Calculated properties

Ta in No. 229, isolated [100] nanowire with a diameter of 0.46 nm, made, 3 atoms per repeat, 300 K, current along the wire; PBEsol on rescaled r²SCAN geometries (remark: not checked against measurements; functionals differ widely on its moments; very sensitive to the Fermi level); ballistic conductance (Fermi level shifted by -0.2 eV): 3.89 G₀; ballistic conductance (Fermi level shifted by -0.1 eV): 3.83 G₀; ballistic conductance (Fermi level shifted by +0.1 eV): 2.08 G₀; ballistic conductance (Fermi level shifted by +0.2 eV): 1.06 G₀
W in No. 229, isolated [111] nanowire with a diameter of 1.65 nm, made, 37 atoms per repeat, 300 K, current along the wire; PBEsol on rescaled r²SCAN geometries (remark: not checked against measurements); ballistic conductance (Fermi level shifted by -0.2 eV): 25.9 G₀; ballistic conductance (Fermi level shifted by -0.1 eV): 27.1 G₀; ballistic conductance (Fermi level shifted by +0.1 eV): 31.2 G₀; ballistic conductance (Fermi level shifted by +0.2 eV): 32.9 G₀
TaN in No. 187, isolated [2-1-10] nanowire with a diameter of 0.43 nm, made, 4 atoms per repeat, as Ta2N2, 300 K, current along the wire; DFT (r2SCAN) (remark: not checked against measurements; magnetic here, unlike the bulk, perhaps spuriously); ballistic conductance (Fermi level shifted by -0.2 eV): 1.36 G₀; ballistic conductance (Fermi level shifted by -0.1 eV): 1.47 G₀; ballistic conductance (Fermi level shifted by +0.1 eV): 1.50 G₀; ballistic conductance (Fermi level shifted by +0.2 eV): 1.49 G₀
Al in No. 225, isolated [111] nanowire with a diameter of 0.95 nm, made, 31 atoms per repeat, 300 K, current along the wire; RPBE on rescaled r²SCAN geometries (remark: not checked against measurements); ballistic conductance (Fermi level shifted by -0.2 eV): 6.93 G₀; ballistic conductance (Fermi level shifted by -0.1 eV): 7.09 G₀; ballistic conductance (Fermi level shifted by +0.1 eV): 10.6 G₀; ballistic conductance (Fermi level shifted by +0.2 eV): 8.14 G₀
Pt in No. 225, isolated [100] nanowire with a diameter of 0.44 nm, made, 4 atoms per repeat, 300 K, current along the wire; RPBE on rescaled PBEsol geometries (remark: not checked against measurements); ballistic conductance (Fermi level shifted by -0.2 eV): 2.31 G₀; ballistic conductance (Fermi level shifted by -0.1 eV): 3.16 G₀; ballistic conductance (Fermi level shifted by +0.1 eV): 4.00 G₀; ballistic conductance (Fermi level shifted by +0.2 eV): 4.00 G₀
PtSi in No. 62, isolated [100] nanowire with a diameter of 0.45 nm, made, 6 atoms per repeat, as Pt3Si3, 300 K, current along the wire; DFT (r2SCAN) (remark: not checked against measurements; partly reconstructed from the ideal cut); ballistic conductance (Fermi level shifted by -0.2 eV): 0.207 G₀; ballistic conductance (Fermi level shifted by -0.1 eV): 0.0054 G₀; ballistic conductance (Fermi level shifted by +0.1 eV): 0.0061 G₀; ballistic conductance (Fermi level shifted by +0.2 eV): 0.227 G₀
IrSi in No. 62, isolated [100] nanowire with a diameter of 0.95 nm, made, 28 atoms per repeat, as Ir14Si14, 300 K, current along the wire; PBEsol + non-self-consistent spin-orbit coupling on rescaled r²SCAN geometries (remark: not checked against measurements; very sensitive to the Fermi level); ballistic conductance (Fermi level shifted by -0.2 eV): 3.04 G₀; ballistic conductance (Fermi level shifted by -0.1 eV): 2.20 G₀; ballistic conductance (Fermi level shifted by +0.1 eV): 2.06 G₀; ballistic conductance (Fermi level shifted by +0.2 eV): 2.10 G₀
WC in P-6m2, free-standing 0.97 nm diameter [10-10] nanowire, 36 atoms per repeat, as W18C18, 300 K, current along the wire; DFT (r2SCAN) (remark: not checked against measurements; a slightly lower magnetic state may exist); ballistic conductance: 3.18 G₀; ballistic conductance per cross-sectional area: 0.331 ×10¹⁵ S/m²; ratio to the bulk's ballistic conductance per area: 1.25; ratio to the bulk's conductivity (at the same constant relaxation time): 0.482